Simulation summary

LiCu2VS4 (P-42m, No. 111) by LAK (remark: doubtful: the cell and its end members may not have kept one structure) → mixing enthalpy with respect to P-43m Cu3VS4 and P-43m Li3VS4 -5.923 meV atom⁻¹